Simulation summary

| Formula | Space group | System | Theory | Remark | Result |
|---|---|---|---|---|---|
| GeSiO₄ | Cmmm | - | DFT-r2SCAN | - | volume per atom 8.5 A^3/atom |
| InGa₄AlP₆ | R3 | Pb_Ga center (site 1 of 2), 1 in 8 | PBE0 | - | theoretical ε(lowest unoccupied) − ε(highest occupied) 0.672 eV; maximum site-projected spin moment 0.130 Bohr magnetons |
| Nb₂W₃S₅Se₅ | Cm | free-standing 2D crystal, 1 layer | PBE+D3(BJ) | doubtful | electron affinity χ 5.35 eV |
| zinc(II) selenide (ZnSe) | - | (112̄0)-cut slab, about 8 Å thick, with Te for the outermost Se | DFT-PBE | - | theoretical minimum vertical band gap 2.154 eV |
| SnSiO₄ | Cmmm | (010) surface, 16.1 Å film | rev-vdW-DF2 | doubtful: it includes the strain energy of another functional's geometry | E_surf 1.46 J m-2 |
| MnSiSb₂ | P3m1 | (112̄0) surface, 4.0 Å film | DFT (LDA) | - | electron affinity χ 4.78 eV |
| GeC3Si12 | R3 | - | PET-MAD-S 1.6 (machine-learned potential) | - | Voigt–Reuss–Hill shear modulus 70.16 GPa; Hill-averaged Young's modulus 174.8 GPa; ω_max(Γ) of the simulation cell 775.4 cm⁻¹; mixing energy relative to GeSi₃ and CSi₃ in the R3̄ structure 58.66 meV atom⁻¹; Poisson's ratio (Voigt–Reuss–Hill average) 0.246; longitudinal acoustic velocity (polycrystalline average) 8.128 km s⁻¹ |
| TiFeB₂ | Pmn2₁ | - | AM05 | not the ground state; doubtful: it includes the strain energy of another functional's geometry | E_form -0.72 eV/atom |
| WSeTe | R3m | free-standing 2D crystal, 4 layers | DFT (LDA) | doubtful: the smearing may have much effect on the result | valence band maximum below the vacuum level 3.36 eV |
| fcc Ir | Fm-3m | - | vdW-DF | - | mean density of states in a window of roughly ±0.4 eV centred on E_F 0.877 states/eV per atom |
| Hg₄CdSeTe₄ | R3m | (112̄0) surface, 9.1 Å film | DFT-PBEsol | - | average nearest-neighbor distance ⟨d_NN⟩ 2.715 angstrom; slab thickness d between the centres of the outermost atoms 7.499 angstrom; shortest interatomic distance d_min 2.592 angstrom |
| InAlSb2 | P3m1 | (11-20) surface, 4.5 Å film | HSE06@PBE | - | theoretical energy band gap 1.99 eV |
| InGaAl₂N₄ | Cm | Ga_In× center (site 1 of 2), 32-atom cell | DFT-PBEsol | - | average outward relaxation of the first-neighbor shell around the defect -0.149 angstrom; displacement d_max of the most displaced host atom 0.160 angstrom |
| WGeSi | Amm2 | V_Ge× center (next to 2 Ge, 3 Si and 5 W), 24-atom cell | DFT-PBEsol | - | average outward relaxation of the first-neighbor shell around the defect -0.057 angstrom; displacement d_max of the most displaced host atom 0.207 angstrom |
| Ge₂BiSb₃Te₄Se₄ | Cm | - | DFT-PBEsol | doubtful: the cell and its end members may not have kept one structure | mixing energy relative to Ge₂BiSb₃Te₈ and Ge₂BiSb₃Se₈ in the Cm structure 22.89 meV atom⁻¹ |
| tantalum(V) oxide (Ta₂O₅) | Cmmm | (010) surface, 6.6 Å film | LAK | doubtful: it includes the strain energy of another functional's geometry | E_surf 0.83 J m-2 |
| Na₂LiGa₃S₃Se₃ | P31m | (101̄0) surface, 11.1 Å film | PBE+D3(BJ) | doubtful: the cells may differ in a second way, such as a distortion that only some of them made, so their differences needn't come from the stated change | valence band maximum below the vacuum level 6.06 eV |
| TiSnS3Se | P3m1 | neutral S vacancy (site 3 of 3), 24-atom cell | DFT (LDA) | doubtful: the moment doesn't fit the electron count, so bands are partly filled on this k-mesh | total magnetization of the cell 1.031 Bohr magnetons; maximum site-projected spin moment 0.291 Bohr magnetons |
| PdTa2S5Se | Cm | - | PBE+D3(BJ) | - | a-axis lattice constant 11.76 angstrom; lattice parameter b 3.255 angstrom; lattice parameter c 9.852 angstrom; density ρ 6.840 g/cm³; average nearest-neighbor distance ⟨d_NN⟩ 2.416 angstrom; ∠(a, c) of the conventional cell 114.4 ° |
| BaSc₄Si₃ | P4/mmm | Siᵢ× center, 32-atom cell | DFT-r2SCAN | - | displacement d_max of the most displaced host atom 0.098 angstrom |
| SrLaPd₄As₄ | C2/m | (010) surface, 4.3 Å film | DFT-PBEsol | - | mean density of states in a window of roughly ±0.2 eV centred on E_F 0.399 states/eV per atom |
| lonsdaleite elemental silicon | - | (112̄0) surface, 9.5 Å film, hydrogen-capped | PW91 | - | electron affinity χ 3.47 eV |
| TlVC₂ | R3m | (112̄0) surface, 5.2 Å film | DFT (LDA) | - | electron affinity χ 4.55 eV |
| TiCrSb₂ | P3̄m1 | (101̄0) surface, 7.0 Å film | PW91 | - | net spin moment 0.74 μB/atom |